{"compound": "ZnPd2SiO5", "space_group": "P2221", "system": "no spin", "method": "r2SCAN meta-GGA", "volume [A^3/atom]": 12}
{"compound": "Er2LuC2", "space_group": "Fddd", "method": "r2SCAN meta-GGA", "volume [A^3/atom]": 19}